Relaxed structures from a DFT study of Ta on In's site in InP (F-43m)

They can include metastable forms and reference structures, such as a clean host or a free molecule. Learned potentials proposed many of the starting structures, and made any amorphous part.

A periodic cell (In127P128Ta, charge +2), relaxed in HSE06:
256
Lattice="-11.8044 11.8044 11.8044 11.8044 -11.8044 11.8044 11.8044 11.8044 -11.8044" pbc="T T T"
In 11.755 8.835 -8.835
In 8.835 11.755 -8.835
P 7.375 7.375 -7.375
P 13.281 7.395 -7.395
P 10.332 10.332 -7.36
P 7.395 13.282 -7.395
In 5.896 5.897 -5.897
In 11.799 5.908 -5.908
In 8.841 8.841 -5.886
In 5.907 11.799 -5.908
P 7.373 4.423 -4.423
P 13.28 4.435 -4.435
P 4.423 7.373 -4.423
P 10.329 7.377 -4.424
P 7.376 10.33 -4.424
P 4.435 13.28 -4.435
In 11.804 2.956 -2.956
In 17.69 2.963 -2.963
In 14.752 5.906 -2.953
In 2.956 11.804 -2.956
In 5.906 14.752 -2.953
In 2.963 17.69 -2.963
In 5.908 2.946 -2.945
In 2.945 5.908 -2.945
In 8.851 5.898 -2.948
In 5.898 8.851 -2.948
In 11.802 8.851 -2.941
In 8.85 11.802 -2.941
P 7.388 1.477 -1.477
P 13.276 1.478 -1.478
P 19.164 1.472 -1.472
P 4.409 4.409 -1.477
P 10.331 4.428 -1.477
P 16.228 4.428 -1.474
P 1.477 7.388 -1.477
P 7.369 7.369 -1.476
P 13.281 7.376 -1.473
P 4.428 10.331 -1.477
P 10.326 10.326 -1.471
P 1.478 13.276 -1.478
P 7.376 13.281 -1.473
P 4.427 16.228 -1.474
P 1.472 19.165 -1.472
P 1.388 1.388 -1.388
Ta -0.001 0 0
In 5.933 0 0
In 11.804 0 0
In 17.675 0 0
In 2.969 2.969 0.05
In 8.863 2.954 0.003
In 14.746 2.954 -0.002
In 0 5.934 0
In 5.896 5.896 0.006
In 11.804 5.902 0
In 8.847 8.848 0
In 2.953 8.863 0.003
In 0 11.804 0
In 5.902 11.804 0
In 2.953 14.746 -0.002
In 0 17.675 0
P 1.388 -1.389 1.388
P -1.389 1.389 1.389
P 7.388 -1.477 1.477
P 13.276 -1.478 1.479
P 19.164 -1.472 1.472
P 4.444 1.472 1.472
P 10.332 1.478 1.478
P 16.22 1.477 1.477
P 1.472 4.444 1.472
P 7.38 4.428 1.475
P 13.277 4.428 1.477
P -1.477 7.388 1.477
P 4.427 7.38 1.475
P 10.327 7.376 1.473
P 1.478 10.333 1.479
P 7.376 10.327 1.473
P -1.479 13.276 1.479
P 4.428 13.278 1.477
P 1.477 16.221 1.477
P -1.473 19.165 1.472
In 5.908 -2.946 2.946
In 17.7 2.946 2.946
In -2.946 5.908 2.946
In 14.757 5.898 2.948
In 11.806 8.851 2.942
In 8.85 11.807 2.942
In 5.898 14.758 2.948
In 2.945 17.7 2.946
In 11.804 -2.957 2.957
In 17.69 -2.963 2.963
In 2.969 0.049 2.97
In 8.863 0.002 2.954
In 14.746 -0.003 2.954
In 0.049 2.97 2.97
In 5.918 2.963 2.963
In 11.804 2.956 2.957
In 2.963 5.918 2.963
In 8.856 5.906 2.954
In 0.002 8.863 2.954
In 5.906 8.856 2.954
In -2.957 11.804 2.957
In 2.956 11.804 2.957
In -0.003 14.746 2.954
In -2.964 17.69 2.963
P 7.373 -4.424 4.424
P 13.28 -4.435 4.435
P 4.409 -1.477 4.409
P 10.331 -1.477 4.428
P 16.228 -1.475 4.428
P 1.472 1.472 4.444
P 7.38 1.474 4.428
P 13.277 1.477 4.428
P -1.478 4.409 4.409
P 4.429 4.429 4.429
P 10.328 4.435 4.435
P 16.235 4.424 4.424
P -4.424 7.373 4.424
P 1.474 7.38 4.428
P 7.38 7.381 4.431
P 13.279 7.377 4.424
P -1.477 10.331 4.428
P 4.435 10.328 4.435
P 10.327 10.327 4.416
P -4.435 13.28 4.435
P 1.477 13.278 4.428
P 7.376 13.279 4.424
P -1.475 16.228 4.428
P 4.423 16.235 4.424
In 5.896 -5.897 5.897
In 11.799 -5.908 5.908
In 14.752 -2.954 5.906
In 2.945 -2.946 5.908
In 8.851 -2.948 5.898
In 0 0 5.933
In 5.896 0.005 5.897
In 11.804 0 5.902
In -2.946 2.946 5.908
In 14.757 2.948 5.898
In 2.963 2.963 5.919
In 8.856 2.953 5.906
In -5.897 5.897 5.897
In 0.005 5.897 5.897
In 5.907 5.908 5.908
In 11.809 5.908 5.908
In -2.948 8.851 5.898
In 2.953 8.856 5.906
In 8.858 8.859 5.896
In -5.908 11.799 5.908
In 0 11.804 5.902
In 5.907 11.81 5.908
In -2.954 14.752 5.906
In 2.948 14.758 5.898
P 7.375 -7.375 7.375
P 13.281 -7.396 7.396
P 4.423 -4.424 7.373
P 10.329 -4.424 7.377
P 1.477 -1.477 7.388
P 7.369 -1.476 7.37
P 13.281 -1.473 7.376
P -1.477 1.477 7.388
P 4.427 1.474 7.381
P 10.327 1.473 7.376
P -4.424 4.423 7.373
P 1.474 4.428 7.381
P 7.38 4.431 7.381
P 13.279 4.424 7.377
P -7.375 7.375 7.375
P -1.477 7.369 7.37
P 4.431 7.381 7.381
P 10.326 7.395 7.395
P -4.424 10.33 7.377
P 1.473 10.327 7.376
P 7.395 10.327 7.395
P -7.396 13.282 7.395
P -1.474 13.281 7.376
P 4.424 13.279 7.377
In 11.755 -8.835 8.835
In 8.841 -5.886 8.841
In 8.847 0 8.848
In -5.886 8.841 8.841
In 0 8.848 8.848
In 11.853 8.834 8.835
In -8.835 11.755 8.835
In 8.834 11.853 8.835
In 5.898 -2.948 8.851
In 11.802 -2.942 8.851
In 2.953 0.002 8.863
In 11.806 2.941 8.851
In 0.002 2.954 8.863
In 5.906 2.953 8.856
In -2.948 5.898 8.851
In 2.953 5.906 8.856
In 8.858 5.896 8.859
In 5.896 8.859 8.859
In -2.942 11.802 8.851
In 2.941 11.807 8.851
P 10.332 -7.36 10.332
P 7.376 -4.424 10.33
P 4.428 -1.477 10.331
P 10.326 -1.472 10.326
P 1.478 1.478 10.333
P 7.376 1.473 10.327
P -1.477 4.428 10.331
P 4.435 4.435 10.328
P 10.327 4.416 10.327
P -4.424 7.377 10.33
P 1.473 7.376 10.327
P 7.395 7.395 10.327
P -7.361 10.332 10.332
P -1.472 10.326 10.326
P 4.416 10.327 10.327
P 10.416 10.416 10.416
In 8.835 -8.835 11.756
In 5.907 -5.908 11.799
In 2.956 -2.957 11.804
In 8.85 -2.942 11.802
In 0 0 11.804
In 5.902 0 11.804
In 8.85 2.941 11.807
In -2.957 2.956 11.804
In 2.956 2.956 11.805
In -5.908 5.908 11.799
In 0 5.902 11.804
In 5.907 5.908 11.81
In -8.835 8.835 11.755
In -2.942 8.851 11.802
In 2.941 8.851 11.807
In 8.835 8.835 11.854
P 7.395 -7.395 13.282
P 4.434 -4.435 13.281
P 1.478 -1.478 13.276
P 7.376 -1.473 13.281
P -1.479 1.478 13.276
P 4.428 1.477 13.278
P -4.435 4.435 13.281
P 1.477 4.428 13.278
P 7.376 4.424 13.279
P -7.396 7.395 13.282
P -1.474 7.376 13.281
P 4.424 7.377 13.279
In 2.953 -0.002 14.746
In -0.003 2.954 14.746
In 5.906 -2.953 14.753
In 5.898 2.948 14.758
In -2.954 5.906 14.753
In 2.948 5.898 14.758
P 4.427 -1.475 16.228
P 1.477 1.477 16.221
P -1.475 4.428 16.228
P 4.423 4.423 16.236
In 2.963 -2.963 17.69
In 0 0 17.675
In 2.945 2.946 17.701
In -2.964 2.963 17.691
P 1.472 -1.472 19.165
P -1.473 1.472 19.165

A periodic cell (In127P128Ta, charge +1, net moment 1 μB), relaxed in HSE06:
256
Lattice="-11.8044 11.8044 11.8044 11.8044 -11.8044 11.8044 11.8044 11.8044 -11.8044" pbc="T T T"
In 11.775 8.859 -8.859
P 7.375 7.376 -7.376
P 13.281 7.401 -7.401
P 10.33 10.333 -7.371
In 5.899 5.899 -5.899
In 11.802 5.915 -5.915
In 8.848 8.848 -5.896
In 8.854 14.748 -5.903
P 7.377 4.425 -4.425
P 13.278 4.437 -4.437
P 4.423 7.372 -4.423
P 10.33 7.379 -4.427
P 7.376 10.329 -4.427
P 4.43 13.28 -4.431
P 10.327 13.279 -4.423
In 11.804 2.958 -2.958
In 17.695 2.958 -2.958
In 8.853 5.901 -2.95
In 14.752 5.907 -2.955
In 2.954 11.804 -2.953
In 5.904 14.754 -2.953
In 2.956 17.701 -2.957
In 5.909 2.947 -2.947
In 2.95 5.901 -2.943
In 5.9 8.851 -2.95
In 11.803 8.854 -2.947
In 8.85 11.803 -2.947
P 7.386 1.475 -1.475
P 13.276 1.479 -1.479
P 19.167 1.476 -1.476
P 4.42 4.414 -1.473
P 10.331 4.428 -1.477
P 16.226 4.428 -1.477
P 1.477 7.381 -1.475
P 7.374 7.373 -1.476
P 13.28 7.378 -1.475
P 4.427 10.329 -1.476
P 10.327 10.328 -1.474
P 1.477 13.278 -1.476
P 7.376 13.281 -1.475
P 4.427 16.231 -1.476
P 1.474 19.176 -1.472
P 1.427 1.396 -1.396
Ta 0 0 0
In 5.919 0 0
In 11.804 0 0
In 17.689 0 0
In 2.959 2.954 0.024
In 8.86 2.953 0.002
In 14.748 2.953 -0.002
In 20.649 2.954 -0.023
In 0 5.916 0
In 5.901 5.898 0.004
In 11.804 5.904 0
In 17.707 5.898 -0.004
In 2.953 8.857 0.002
In 8.85 8.851 0
In 0 11.804 0
In 5.902 11.804 0
In 2.953 14.751 -0.002
In 0 17.692 0
P 1.427 -1.397 1.397
P 22.181 1.396 1.397
P 7.386 -1.476 1.476
P 13.276 -1.479 1.479
P 19.167 -1.476 1.476
P 4.441 1.476 1.476
P 10.333 1.479 1.479
P 16.222 1.475 1.476
P 1.474 4.433 1.472
P 7.382 4.428 1.477
P 13.277 4.428 1.477
P 19.188 4.414 1.474
P -1.478 7.381 1.475
P 4.427 7.377 1.476
P 10.328 7.378 1.475
P 1.477 10.33 1.477
P 7.376 10.328 1.475
P -1.478 13.278 1.477
P 4.427 13.279 1.477
P 1.477 16.227 1.475
In 5.909 -2.948 2.948
In 0.029 2.945 2.946
In 17.699 2.948 2.948
In 11.805 8.854 2.947
In 8.85 11.806 2.947
In 2.95 17.708 2.943
In 11.804 -2.958 2.958
In 17.695 -2.959 2.959
In 2.959 0.023 2.955
In 8.86 0.002 2.953
In 14.748 -0.002 2.953
In 20.649 -0.024 2.955
In 5.913 2.958 2.959
In 11.804 2.958 2.958
In 2.956 5.908 2.957
In 8.856 5.907 2.955
In 14.755 5.901 2.951
In 0 8.857 2.951
In 5.904 8.854 2.954
In -2.954 11.804 2.954
In 2.954 11.804 2.954
In -0.001 14.752 2.951
In 5.9 14.758 2.95
In -2.957 17.7 2.957
P 7.377 -4.425 4.425
P 13.278 -4.438 4.438
P 4.421 -1.474 4.414
P 10.331 -1.477 4.429
P 16.226 -1.477 4.429
P 1.474 1.471 4.434
P 7.382 1.477 4.429
P 13.277 1.477 4.429
P 19.188 1.474 4.414
P -1.477 4.403 4.403
P 4.428 4.428 4.428
P 10.33 4.437 4.438
P 16.231 4.425 4.425
P -4.424 7.372 4.423
P 1.474 7.377 4.426
P 7.38 7.381 4.432
P 13.278 7.379 4.427
P -1.476 10.329 4.426
P 4.43 10.328 4.431
P 10.327 10.329 4.423
P -4.431 13.28 4.431
P 1.475 13.279 4.426
P 7.376 13.28 4.427
P -1.474 16.231 4.426
P 4.423 16.236 4.423
In 5.899 -5.899 5.899
In 11.802 -5.915 5.915
In 8.853 -2.951 5.901
In 14.752 -2.955 5.907
In 2.95 -2.944 5.901
In 0 0 5.917
In 5.901 0.004 5.898
In 11.804 0 5.904
In 17.707 -0.004 5.898
In 2.956 2.957 5.908
In 8.856 2.955 5.907
In 14.755 2.95 5.901
In -5.9 5.899 5.899
In 0.001 5.89 5.89
In 5.905 5.906 5.906
In 11.806 5.915 5.915
In -2.948 8.85 5.898
In 2.95 8.854 5.904
In 8.854 8.861 5.903
In -5.903 11.8 5.907
In 0 11.804 5.901
In 5.903 11.808 5.907
In -2.951 14.755 5.904
In 2.948 14.759 5.898
P 7.375 -7.376 7.376
P 13.281 -7.401 7.401
P 4.424 -4.423 7.373
P 10.33 -4.427 7.379
P 1.477 -1.475 7.382
P 7.374 -1.476 7.373
P 13.28 -1.475 7.379
P 4.427 1.476 7.378
P 10.328 1.475 7.379
P -4.424 4.423 7.373
P 1.474 4.425 7.377
P 7.38 4.432 7.381
P 13.278 4.427 7.379
P -7.376 7.376 7.376
P -1.474 7.367 7.367
P 4.427 7.379 7.379
P 10.327 7.401 7.401
P -4.422 10.327 7.376
P 1.473 10.327 7.376
P 7.383 10.331 7.391
P -7.384 13.278 7.391
P -1.474 13.281 7.376
P 4.421 13.281 7.376
P 10.33 13.276 7.371
In 8.848 -5.896 8.848
In -2.948 5.898 8.85
In -5.892 8.846 8.846
In -0.001 8.847 8.847
In 11.775 -8.859 8.859
In 5.9 -2.95 8.851
In 11.803 -2.948 8.854
In 2.953 0.001 8.858
In 8.85 0 8.851
In 11.805 2.947 8.854
In 0 2.951 8.857
In 5.904 2.953 8.854
In 2.95 5.903 8.854
In 8.854 5.903 8.861
In 5.895 8.857 8.857
In 11.833 8.859 8.859
In -8.845 11.781 8.85
In -2.945 11.802 8.851
In 2.944 11.806 8.851
In 8.844 11.828 8.85
P 10.33 -7.371 10.333
P 7.376 -4.427 10.329
P 4.428 -1.477 10.33
P 10.327 -1.474 10.328
P 1.477 1.476 10.33
P 7.376 1.475 10.328
P -1.476 4.426 10.33
P 4.43 4.431 10.328
P 10.327 4.423 10.329
P -4.422 7.376 10.327
P 1.473 7.376 10.328
P 7.383 7.39 10.331
P -7.364 10.328 10.328
P -1.472 10.325 10.326
P 4.418 10.329 10.329
P 10.377 10.408 10.408
In 2.954 -2.954 11.804
In 8.851 -2.947 11.803
In 0 0 11.804
In 5.902 0 11.804
In 8.851 2.947 11.806
In -2.954 2.953 11.804
In 2.954 2.953 11.804
In -5.904 5.906 11.8
In 0 5.901 11.804
In 5.903 5.906 11.808
In -8.845 8.85 11.781
In -2.945 8.851 11.803
In 2.944 8.851 11.806
In 8.845 8.85 11.828
P 4.43 -4.432 13.28
P 1.477 -1.477 13.278
P 7.376 -1.475 13.281
P -1.478 1.476 13.278
P 4.428 1.476 13.279
P -4.431 4.431 13.28
P 1.476 4.426 13.279
P 7.376 4.427 13.28
P -7.384 7.39 13.278
P -1.474 7.376 13.281
P 4.421 7.376 13.282
P 10.33 7.371 13.276
In 8.854 -5.904 14.748
In 5.904 -2.954 14.755
In 2.953 -0.002 14.751
In 5.9 2.95 14.758
In -0.001 2.951 14.752
In -2.951 5.903 14.755
In 2.948 5.898 14.759
P 4.427 -1.476 16.231
P 1.477 1.475 16.227
P -1.474 4.425 16.232
P 4.424 4.423 16.236
In 2.956 -2.957 17.701
In 0 0 17.692
In 2.95 2.943 17.708
In -2.957 2.957 17.701
P 1.474 -1.472 19.176

A periodic cell (In127P128Ta, net moment 2 μB), relaxed in HSE06:
256
Lattice="-11.8044 11.8044 11.8044 11.8044 -11.8044 11.8044 11.8044 11.8044 -11.8044" pbc="T T T"
In 11.804 8.864 -8.864
In 8.865 11.804 -8.865
P 7.378 7.377 -7.378
P 13.278 7.385 -7.386
P 10.33 10.329 -7.378
P 7.386 13.278 -7.387
In 5.902 5.902 -5.902
In 11.803 5.907 -5.907
In 8.854 8.854 -5.904
In 5.907 11.803 -5.908
P 7.376 4.426 -4.426
P 13.278 4.43 -4.43
P 4.426 7.377 -4.426
P 10.328 7.378 -4.427
P 7.378 10.329 -4.428
P 4.43 13.279 -4.431
In 11.803 2.953 -2.953
In 8.852 5.902 -2.951
In 14.754 5.902 -2.951
In 5.902 8.853 -2.952
In 11.804 8.853 -2.951
In 2.953 11.805 -2.953
In 8.853 11.804 -2.952
In 5.903 14.755 -2.952
In 2.95 17.707 -2.951
In 5.9 2.95 -2.95
In 17.707 2.951 -2.95
In 2.95 5.902 -2.95
P 7.377 1.475 -1.475
P 13.278 1.476 -1.476
P 19.182 1.475 -1.474
P 4.419 4.42 -1.474
P 10.328 4.427 -1.476
P 16.23 4.426 -1.476
P 1.475 7.379 -1.475
P 7.375 7.376 -1.475
P 13.279 7.377 -1.475
P 4.427 10.329 -1.476
P 10.328 10.328 -1.475
P 1.476 13.279 -1.477
P 7.378 13.28 -1.476
P 4.426 16.23 -1.476
P 1.475 19.181 -1.475
P 1.421 1.421 -1.421
Ta 0.001 0 -0.001
In 5.901 0 0
In 11.803 0 0
In 17.707 0 0
In 2.942 2.942 0.001
In 8.852 2.951 0
In 14.754 2.951 0
In 0.001 5.902 0
In 5.898 5.899 0.001
In 11.803 5.902 0
In 2.951 8.854 0
In 8.851 8.852 0
In 0 11.804 0
In 5.902 11.805 0
In 2.951 14.754 0
In 0 17.706 0
P 1.42 -1.42 1.42
P -1.419 1.421 1.42
P 7.377 -1.476 1.476
P 13.278 -1.476 1.476
P 19.181 -1.475 1.476
P 4.428 1.476 1.476
P 10.328 1.476 1.477
P 16.23 1.475 1.475
P 1.477 4.428 1.476
P 7.377 4.427 1.476
P 13.278 4.426 1.476
P -1.475 7.378 1.475
P 4.427 7.379 1.477
P 10.328 7.378 1.476
P 1.476 10.329 1.477
P 7.378 10.329 1.476
P -1.477 13.279 1.477
P 4.426 13.279 1.476
P 1.475 16.229 1.475
P -1.475 19.181 1.475
In 5.9 -2.95 2.95
In 2.941 0.001 2.94
In 0.002 2.941 2.941
In 17.708 2.949 2.949
In -2.949 5.901 2.949
In 2.949 17.707 2.949
In 11.804 -2.953 2.953
In 17.707 -2.951 2.95
In 8.852 0 2.951
In 14.754 0 2.951
In 5.901 2.952 2.952
In 11.803 2.952 2.953
In 2.951 5.902 2.951
In 8.853 5.903 2.953
In 14.755 5.901 2.951
In 0 8.853 2.952
In 5.903 8.854 2.952
In 11.804 8.854 2.951
In -2.953 11.804 2.953
In 2.953 11.804 2.953
In 8.853 11.805 2.952
In -0.001 14.755 2.951
In 5.901 14.756 2.951
In -2.951 17.707 2.95
P 7.375 -4.426 4.426
P 13.279 -4.43 4.43
P 4.418 -1.474 4.419
P 10.328 -1.476 4.427
P 16.231 -1.476 4.426
P 1.476 1.476 4.428
P 7.377 1.476 4.427
P 13.279 1.475 4.427
P -1.473 4.419 4.418
P 4.427 4.428 4.428
P 10.329 4.43 4.43
P 16.232 4.425 4.425
P -4.426 7.375 4.425
P 1.476 7.378 4.427
P 7.379 7.38 4.429
P 13.28 7.378 4.427
P -1.476 10.328 4.427
P 4.43 10.33 4.431
P 10.329 10.33 4.427
P -4.43 13.279 4.43
P 1.475 13.279 4.427
P 7.377 13.281 4.427
P -1.477 16.231 4.427
P 4.425 16.233 4.426
In 5.901 -5.902 5.902
In 11.803 -5.907 5.907
In 8.852 -2.952 5.902
In 14.755 -2.951 5.903
In 2.949 -2.95 5.901
In 0.001 0 5.901
In 5.897 0 5.898
In 11.803 0 5.902
In -2.95 2.95 5.9
In 2.952 2.952 5.902
In 8.853 2.952 5.903
In 14.755 2.951 5.901
In -5.903 5.901 5.901
In 0.001 5.898 5.898
In 5.903 5.903 5.903
In 11.805 5.907 5.907
In -2.952 8.852 5.902
In 2.952 8.854 5.904
In 8.855 8.856 5.905
In -5.908 11.803 5.907
In -0.001 11.804 5.903
In 5.907 11.806 5.908
In -2.952 14.755 5.903
In 2.95 14.756 5.902
P 7.377 -7.377 7.378
P 13.279 -7.384 7.386
P 4.425 -4.426 7.376
P 10.328 -4.427 7.378
P 1.475 -1.475 7.378
P 7.374 -1.476 7.375
P 13.28 -1.475 7.377
P -1.475 1.475 7.377
P 4.426 1.476 7.378
P 10.328 1.475 7.378
P -4.426 4.425 7.375
P 1.476 4.427 7.378
P 7.379 4.429 7.38
P 13.28 4.426 7.378
P -7.378 7.377 7.377
P -1.476 7.374 7.375
P 4.428 7.379 7.38
P 10.33 7.386 7.386
P -4.428 10.327 7.378
P 1.475 10.329 7.379
P 7.385 10.331 7.387
P -7.386 13.278 7.386
P -1.477 13.28 7.378
P 4.426 13.281 7.379
In 11.804 -8.863 8.863
In 8.854 -5.904 8.855
In 5.901 -2.952 8.853
In 11.804 -2.951 8.853
In 2.951 0 8.853
In 8.851 -0.001 8.852
In 0 2.951 8.853
In 5.903 2.952 8.854
In 11.804 2.95 8.853
In -2.952 5.901 8.852
In 2.952 5.903 8.854
In 8.855 5.903 8.856
In -5.904 8.852 8.854
In -0.001 8.851 8.852
In 5.904 8.855 8.856
In 11.805 8.863 8.864
In -8.863 11.803 8.864
In -2.952 11.804 8.854
In 2.95 11.804 8.854
In 8.864 11.806 8.864
P 10.33 -7.377 10.33
P 7.378 -4.427 10.329
P 4.426 -1.476 10.329
P 10.328 -1.475 10.328
P 1.476 1.476 10.329
P 7.377 1.475 10.329
P -1.476 4.426 10.329
P 4.429 4.43 10.33
P 10.329 4.426 10.329
P -4.428 7.377 10.329
P 1.475 7.377 10.329
P 7.386 7.385 10.331
P -7.377 10.329 10.329
P -1.476 10.328 10.328
P 4.426 10.329 10.33
P 10.384 10.384 10.384
In 8.864 -8.864 11.804
In 5.906 -5.908 11.804
In 2.952 -2.953 11.805
In 8.853 -2.951 11.804
In 0 0 11.805
In 5.901 0 11.805
In -2.954 2.953 11.805
In 2.952 2.953 11.804
In 8.853 2.951 11.805
In -5.908 5.906 11.804
In -0.001 5.902 11.804
In 5.906 5.906 11.806
In -8.864 8.864 11.803
In -2.952 8.853 11.805
In 2.95 8.853 11.805
In 8.864 8.863 11.806
P 7.386 -7.386 13.279
P 4.429 -4.43 13.279
P 1.476 -1.476 13.28
P 7.377 -1.476 13.28
P -1.477 1.477 13.28
P 4.426 1.475 13.28
P -4.431 4.43 13.279
P 1.475 4.427 13.28
P 7.378 4.426 13.281
P -7.387 7.385 13.278
P -1.476 7.377 13.28
P 4.426 7.378 13.281
In 5.902 -2.952 14.755
In 2.95 0 14.756
In 0 2.951 14.756
In 5.901 2.951 14.756
In -2.953 5.902 14.755
In 2.95 5.901 14.756
P 4.426 -1.477 16.231
P 1.475 1.475 16.231
P -1.477 4.427 16.231
P 4.425 4.426 16.233
In 2.95 -2.951 17.707
In 0 0 17.708
In 2.949 2.95 17.708
In -2.951 2.951 17.708
P 1.475 -1.475 19.182
P -1.475 1.476 19.182
